Calculated properties

monoclinic Rb2Au2NpTe4 (space group C2/m); r2SCAN+rVV10; absolute value of the spin moment μS at the Np site (SOC included): 3.18 μ_B
C22H42Si2 (space group P-1); r2SCAN with spin–orbit coupling; spin splitting of the valence band: 0.00 meV; spin-splitting parameter α of the valence band: 0.00 eV Å; conduction-band spin splitting: 0.00 meV; conduction-band spin-splitting coefficient α: 0.00 eV Å
rhombohedral lead niobate (space group R3m); r²SCAN; average Bader volume of Pb: 23.6 Å3; average Bader volume of Nb: 9.1 Å3; average Bader volume of O: 13.7 Å3
Sr8Fe2Ru2O13 (space group C2/m); r2SCAN+U; hole eff. mass (8° from c): 37 m₀